LAK with a full core hole on r2SCAN geometries run on reduced-density amorphous InGaZnO4 (ρ = 4.75 g cm⁻³), O atom (neighbours Ga at 1.79 Å (which has 4 O), Zn at 1.90 Å (4 O), Zn at 1.92 Å (4 O)), defect-free, quenched sample 4, 1 eV broadening, energy scale calibrated to ZnO's measured peak (remark: such values missed their lab check; a learned potential made the glass) finished: oxygen K-edge photoabsorption onset (defined by σ reaching 0.25 Mb) = 531.88 eV, centre of gravity of the oxygen K-edge X-ray absorption spectrum over 528–548 eV = 538.74 eV, 1st peak energy in O K-XANES (of 2 peaks) = 536.9 eV, O K-edge XAS peak position (peak 2 of 2) = 541.0 eV
scalar-relativistic r2SCAN run on isolated S⁰–Ru⁰ atom pair, lowest electronic state found finished: energy of the HOMO with the atoms 2 Å apart = -5.13 eV
r2SCAN+rVV10 run on vacancy-compensated Cd-doped Pca2₁ ZrO2, Cd on 3.12% of cation sites and vacancies on 1.56% of O sites, stress-free, one quasi-random Zr31CdO63 cell, lowest unconstrained path found for polarization reversal in 32 formula units (remark: not checked against measurements) finished: energy barrier for polarization reversal = 28.4 meV per formula unit
HSE06 ΔSCF on r2SCAN+rVV10 geometries run on hydrogen-passivated Si(100)-2×1 surface with a single H on every dimer atom, Ir atom (in C10H14IrO4; bonded to 4 O, and to Si of the surface) of the adsorbed product of the step Si-H* + Ir(acac)3 → Si-Ir(acac)2* + Hacac, coverage 0.85 per nm² (remark: its lab check passed, but had no case like this; its calibration, in a metal, may not carry over; the product may have lower forms; less sure for a transition metal in a compound) finished: Ir 4f7/2 XPS binding energy referred to the vacuum level of the surface before adsorption and calibrated to a single measured peak = 66.07 eV
optB88-vdW//PBE0-D3(BJ) run on gas-phase reaction WOCl3 → WCl3 + O (remark: not checked against measurements) finished: reaction enthalpy at 298 K = 725.5 kJ mol⁻¹
PBEsol run on Ce-doped antipolar orthorhombic Pbca HfO2 with 6.25% of the cation sites occupied by Ce, clamped to the polar phase's (111) plane at +2% biaxial strain, in its own lowest orientation, one quasi-random Hf30Ce2O64 cell (remark: not checked against measurements) finished: computed Eg (counting any defect levels) = 2.08 eV
scalar-relativistic r2SCAN run on isolated Cr⁰–Ge⁰ atom pair, lowest electronic state found, relative to the separate atoms (remark: not checked against measurements) finished: interatomic potential energy U(r) at r = 0.25 Å = 8208.9 eV, interatomic potential energy U(r) at r = 0.3 Å = 5330.2 eV, interatomic potential energy U(r) at r = 0.35 Å = 3664.9 eV, interatomic potential energy U(r) at r = 0.4 Å = 2556.8 eV, interatomic potential energy U(r) at r = 0.45 Å = 1765.8 eV, interatomic potential energy U(r) at r = 0.5 Å = 1250.5 eV
PBEsol run on β-Si3N4(0001) with 6.0 NH2 and 6.0 NH per nm², band of the symmetric C-H stretch of CH3 bonded to N (mixed with the C-H stretch of CH3 bonded to N; 2 modes per cell) at the reacting site after the step N-H* + HfCp(NMe2)3 → N-Hf(C5H5)(NMe2)2* + HNMe2, 1.5 nm² cell (remark: the product may have lower forms) finished: average length of the stretching bonds = 1.114 Å
rev-vdW-DF2 run on subsurface interstitial B under the Si-terminated tetragonal MoSi2(112) surface, 1.2 B atoms/nm², most stable site up to 2.15 Å deep finished: maximum displacement of the host atoms = 0.69 Å, host-lattice distortion energy E_dist = 1.39 eV
r2SCAN on r2SCAN+rVV10 geometries run on Pbcn GeO2 (100) slab model (α-PbO2 prototype, 8 cation layers, no substrate), indexed on a 4.3 × 5.3 × 4.8 Å cell, bare (remark: not checked against measurements) finished: surface energy per unit area (mean of both faces) = 1.81 J/m^2, energy with the rutile-structured bulk (P42/mnm) taken as zero = 468.3 meV per cation, parent-crystal energy referenced to the bulk P42/mnm rutile phase = 108.8 meV per cation, abs. face-to-face vacuum-level offset = 0.00 eV
PBE0-D3(BJ) on r2SCAN+rVV10 geometries run on densified form of amorphous SiO2, one Cl2 molecule, at one cell's bottleneck, in a ring of 8 Si and 8 O atoms, centred 2.12 Å from the nearest atom of the undisturbed glass, closest contact Cl to O 2.65 Å (remark: not checked against measurements; the glass is a bond-switching model; for the intact gas, which may also react with the glass; a lower path may be missing) finished: overall permeation barrier along the optimal minimum-energy path (MEP) through the glass, referenced to the isolated gas species = 3.70 eV, activation energy for diffusion, from the most stable site to the top of the easiest path through the glass = 3.28 eV
rev-vdW-DF2 run on a single Cu adatom on bare rutile TiO2(110) (remark: the same calculation in r2SCAN+rVV10 missed its lab check on metal adatoms; depends on the slab's thickness) finished: adsorption energy relative to the free atom (negative = bound) = -1.829 eV
harmonic transition-state theory on r2SCAN+rVV10//rev-vdW-DF2 run on bond-breaking step that turns adsorbed CH2CH into adsorbed CH2C plus hydrogen adatom on Al/Ni-terminated NiAl(110) (remark: the same calculation in rev-vdW-DF2 missed its lab check on barriers) finished: log10 of the forward rate coefficient in s⁻¹ at 200 °C = 8.8, log10 of the forward rate coefficient in s⁻¹ at 300 °C = 9.6, log10 of the forward rate coefficient in s⁻¹ at 400 °C = 10.2, log10 of the reverse rate coefficient in s⁻¹ per surface site at 300 °C, for unit coverages of the reacting species = 7.4
r2SCAN+rVV10 run on layered hexagonal (held flat) GaN with Sc on 8.33% of the cation sites, clamped to the wurtzite phase's (0001) plane at -2% biaxial strain, one quasi-random Ga44Sc4N48 cell (remark: not checked against measurements) finished: a-axis lattice constant = 3.141 Å, unit-cell parameter c = 5.425 Å
a mean-field microkinetic model on optB88-vdW//rev-vdW-DF2 (worse than guessing on published processes) run on thermal ALD of Ru on Ru(0001) from Ru(Me-amd)2(CO)2, then O2, then NH3, doses: 10 Pa for 2 s then 100 Pa for 10 s then 100 Pa for 10 s, with 5 s purges, Me-amd: N,N'-dimethylacetamidinate (remark: this model missed its lab check; the model has no sink for the precursor's carbon, so any that stays limits growth; self-limited growth) finished: net GPC (Ru, 200 °C) = 2.1 atoms/nm², net GPC (Ru, 300 °C) = 4.2 atoms/nm², net GPC (Ru, 400 °C) = 4.8 atoms/nm²
LDA run on polar orthorhombic (Pca21) HfO2 with uncompensated vacancies on 1.56% of the O sites, (111) film at 0% biaxial strain, Hf32O63 cell, uniform polarization reversal with the polar and spacer layers swapping roles (remark: not checked against measurements) finished: energy difference between the reversed and initial states at fixed dopant positions = 7.2 meV per formula unit, spontaneous polarisation along c, taken as half the switched charge = 57.6 μC/cm2